## cubic In2O3, interstitial silver atom
DD-RSH-CAM results
remark: a lower state may be missing; less sure for a partly filled d or f shell; the host's gap may be too wide; this method missed its lab check
double donor level (+2/+1) above E_v: 1.19 eV
double donor level (+2/+1) below E_c: 2.48 eV

## B-Ta2O5, interstitial tungsten atom
DD-RSH-CAM results
remark: a lower state may be missing; spin-orbit coupling matters here, and is left out; less sure for a partly filled d or f shell; a charge may not be stable; this method missed its lab check
double donor level (+2/+1) above E_v: 4.22 eV
double donor level (+2/+1) below E_c: 1.44 eV

## alpha-Si3N4, interstitial arsenic atom
DD-RSH-CAM results
remark: a lower state may be missing; this method missed its lab check
acceptor level (0/-1) above E_v: 4.11 eV
acceptor level (0/-1) below E_c: 3.14 eV

## alpha-quartz SiO2, interstitial hydrogen atom paired with fluorine replacing oxygen, global-minimum configuration found for each charge state
r²SCAN results
remark: the pair may not be bound; not checked against measurements
transition level (0/-2) above E_v: 6.37 eV
pressure coefficient of the (0/-2) charge transition level with respect to the valence band edge: -28 meV/GPa
∂(E_CBM − ε(0/-2))/∂P: 121 meV/GPa

## oxygen interstitial (O_i) in a-In-Ga-Zn-O with In:Ga:Zn = 1:3:2, site-averaged value
HSE06 results
remark: a learned potential made the glass; not checked against measurements, and a related check on crystals missed
transition level (0/-2) above E_v: 1.54 eV

## alpha-GeTe, bromine replacing tellurium
HSE06 + a hydrogenic model with r2SCAN's band mass results
remark: spin-orbit coupling matters here, and is left out; this method missed its lab check
donor level (+1/0) above E_v: 0.73 eV
donor level (+1/0) below E_c: 0.00 eV

## m-HfO2, iridium replacing hafnium, spin magnetic moments of 0 and 1 μB in charge states -5 and -6, respectively, metastable in charge state -5
r²SCAN results
remark: the same atoms are lower as another defect; an unsure charge correction; one charge would lose its carrier to a band; this method missed its lab check
transition level (-5/-6) above E_v: 4.79 eV
transition level (-5/-6) below E_c: -0.20 eV

## 4H-SiC, oxygen replacing carbon, hexagonal C site, spin moment 0 μB in charge state +2 and 1 μB in charge state +1
r²SCAN results
remark: this method missed its lab check
double donor level (+2/+1) above E_v: 1.71 eV
double donor level (+2/+1) below E_c: 0.90 eV

## alpha-Al2O3 (space group R-3c), Se on O's site
r2SCAN with HSE06 band edges results
remark: the host's gap may be too narrow
donor level (+1/0) above E_v: 2.54 eV
donor level (+1/0) below E_c: 5.57 eV

## tausonite (SrTiO3), interstitial chlorine atom
HSE06 results
remark: a lower state may be missing; the guest may have taken a host atom's site; the host's gap is unsure; this method missed its lab check
transition level (+1/-1) above E_v: 1.99 eV
transition level (+1/-1) below E_c: 1.34 eV

## ZrO2 (space group Pca21), yttrium replacing zirconium
HSE06 results
remark: the host's gap may be too narrow; not checked against measurements
transition level (+1/-1) above E_v: 0.85 eV
transition level (+1/-1) below E_c: 4.68 eV

## Ta on Hf's site in free-standing monolayer 1T-HfSe2
HSE06 results
remark: depends on the cell's size; such values missed their lab check
double acceptor level (-1/-2) above E_v: 1.65 eV
double acceptor level (-1/-2) below E_c: -0.29 eV
(-1/-2) charge transition level relative to the vacuum level: -4.49 eV

## Se-site CH substitutional in a freestanding trigonal-prismatic (2H) MoSe2 monolayer
rev-vdW-DF2 results
remark: a carrier spreads over the cell; such values missed their lab check
acceptor level (0/-1) above E_v: 0.39 eV
acceptor level (0/-1) below E_c: 1.10 eV
(0/-1) charge transition level relative to the vacuum level: -5.14 eV

## single In atom adsorbed on a suspended 2H-WSe2 monolayer
r2SCAN+rVV10 with spin–orbit coupling results
remark: such values missed their lab check
donor level (+1/0) above E_v: 0.96 eV
donor level (+1/0) below E_c: 0.45 eV
(+1/0) charge transition level relative to the vacuum level: -4.13 eV
acceptor level (0/-1) above E_v: 1.76 eV
acceptor level (0/-1) below E_c: -0.35 eV
(0/-1) charge transition level relative to the vacuum level: -3.33 eV

## in-layer C interstitial defect in free-standing ML 1T-SnS2
rev-vdW-DF2 results
remark: the same atoms are lower as another defect; such values missed their lab check
double acceptor level (-1/-2) above E_v: 2.18 eV
double acceptor level (-1/-2) below E_c: -0.70 eV
(-1/-2) charge transition level relative to the vacuum level: -4.77 eV

## C_O in free-standing monolayer BiOCl
HSE06 results
remark: one charge is never the lowest in HSE06 (negative U); such values missed their lab check
double donor level (+2/+1) above E_v: 2.59 eV
double donor level (+2/+1) below E_c: 1.18 eV
(+2/+1) charge transition level relative to the vacuum level: -5.59 eV
donor level (+1/0) above E_v: 2.21 eV
donor level (+1/0) below E_c: 1.56 eV
(+1/0) charge transition level relative to the vacuum level: -5.97 eV

## FeSi-type RuSi, chlorine replacing silicon
HSE06 results
remark: an unsure finite-size correction; a level near a band edge may be too shallow; spin-orbit coupling matters here, and is left out; a less sure level; this method missed its lab check
donor level (+1/0) above E_v: 0.47 eV
donor level (+1/0) below E_c: 0.28 eV

## Hf-for-Mo substitution in a freestanding 2H-phase MoS2 monolayer
HSE06 results
remark: such values missed their lab check
donor level (+1/0) above E_v: -0.01 eV
donor level (+1/0) below E_c: 2.23 eV
(+1/0) charge transition level relative to the vacuum level: -6.38 eV
acceptor level (0/-1) above E_v: 0.90 eV
acceptor level (0/-1) below E_c: 1.33 eV
(0/-1) charge transition level relative to the vacuum level: -5.48 eV

## cubic Y2O3 (space group Ia-3), yttrium vacancy paired with the oxygen vacancy, global-minimum configuration found for each charge state
r²SCAN results
remark: its two charges lie on unlike sites or axes; not checked against measurements
double acceptor level (-1/-2) above E_v: 3.57 eV
pressure coefficient of the (-1/-2) charge transition level with respect to the valence band edge: 17 meV/GPa
∂(E_CBM − ε(-1/-2))/∂P: 11 meV/GPa

## HfZrO4 (space group P-1), C on Zr's site, an ordered alloy
HSE06 results
remark: a charge may not be stable; the carriers may be the host's own; the host's gap may be too narrow
transition level (+4/+3) above E_v: 0.27 eV
transition level (+4/+3) below E_c: 5.18 eV

## oxygen interstitial (O_i) in a-In-Ga-Zn-O with In:Ga:Zn = 3:1:1, peroxo site (q = 0 geometry), O(1)–In 2.11/2.11 Å, O(2)–Zn 2.06 Å, O(2)–In 2.15 Å
HSE06 (relaxed in HSE06) results
remark: a learned potential made the glass; not checked against measurements, and a related check on crystals missed; one site in one model
transition level (0/-2) above E_v: 1.49 eV

## Pt-for-Te substitution in a freestanding 2H-phase MoTe2 monolayer
r2SCAN+rVV10 with spin–orbit coupling results
remark: such values missed their lab check
donor level (+1/0) above E_v: -0.23 eV
donor level (+1/0) below E_c: 1.27 eV
(+1/0) charge transition level relative to the vacuum level: -5.18 eV
acceptor level (0/-1) above E_v: 0.96 eV
acceptor level (0/-1) below E_c: 0.08 eV
(0/-1) charge transition level relative to the vacuum level: -3.99 eV

## tetragonal BaTiO3 (space group P4mm), Ru on Ba's site
DD-RSH-CAM results
remark: the perfect host is probably unstable at 0 K; less sure for a partly filled d or f shell
transition level (+5/+2) above E_v: 1.49 eV
transition level (+5/+2) below E_c: 2.86 eV
acceptor level (0/-1) above E_v: 3.43 eV
acceptor level (0/-1) below E_c: 0.93 eV

## rhombohedral YOF, phosphorus replacing oxygen
HSE06 results
remark: an unsure finite-size correction; the host's gap may be too narrow; not checked against measurements
transition level (+5/+3) above E_v: 2.84 eV
transition level (+5/+3) below E_c: 3.79 eV

## Sb adatom on free-standing phosphorene
dielectric-dependent range-separated hybrid r2SCAN results
remark: such values missed their lab check
donor level (+1/0) above E_v: 0.95 eV
donor level (+1/0) below E_c: 1.20 eV
(+1/0) charge transition level relative to the vacuum level: -4.81 eV
acceptor level (0/-1) above E_v: 1.77 eV
acceptor level (0/-1) below E_c: 0.38 eV
(0/-1) charge transition level relative to the vacuum level: -3.99 eV

## ZnInGaO4 (space group R3m), silicon replacing zinc
HSE06 + a hydrogenic model with r2SCAN's band mass results
remark: the host's gap may be too narrow
double donor level (+2/+1) above E_v: 2.93 eV
double donor level (+2/+1) below E_c: 0.11 eV
donor level (+1/0) above E_v: 3.01 eV
donor level (+1/0) below E_c: 0.03 eV

## tetragonal PbTiO3 (space group P4mm), Cu on Pb's site
DD-RSH-CAM results
remark: less sure for a partly filled d or f shell; this method missed its lab check
acceptor level (0/-1) above E_v: 3.25 eV
acceptor level (0/-1) below E_c: 0.63 eV

## Si, vacancy paired with nitrogen at a substitutional site, global-minimum configuration found for each charge state
HSE06 results
remark: the spin is unsure
acceptor level (0/-1) above E_v: 0.78 eV
pressure coefficient of the (0/-1) charge transition level with respect to the valence band edge: -45 meV/GPa
∂(E_CBM − ε(0/-1))/∂P: 27 meV/GPa

## ZnO, arsenic replacing oxygen, global-minimum configuration found for each charge state
HSE06 results
remark: not checked against measurements
acceptor level (0/-1) above E_v: 2.00 eV
pressure coefficient of the (0/-1) charge transition level with respect to the valence band edge: -1 meV/GPa
∂(E_CBM − ε(0/-1))/∂P: 17 meV/GPa
observed: ZnO (P63mc): defect level above the valence band = 164 meV, or 0.164 eV (for As, As-related acceptor, deeper of two, photoluminescence)

## GaAs, platinum replacing gallium, total magnetization (μB): 0 for q = -1, 1 for q = -2
HSE06 results
remark: the spin is unsure
double acceptor level (-1/-2) above E_v: 1.17 eV
double acceptor level (-1/-2) below E_c: 0.18 eV

## GaN, antimony replacing nitrogen, total magnetization (μB): 1 for q = +1, 0 for q = 0
HISS results
remark: this method missed its lab check
donor level (+1/0) above E_v: 1.22 eV
donor level (+1/0) below E_c: 2.84 eV

## GaP, arsenic replacing gallium
HSE06 results
double donor level (+2/+1) above E_v: 0.72 eV
double donor level (+2/+1) below E_c: 1.54 eV
donor level (+1/0) above E_v: 1.13 eV
donor level (+1/0) below E_c: 1.13 eV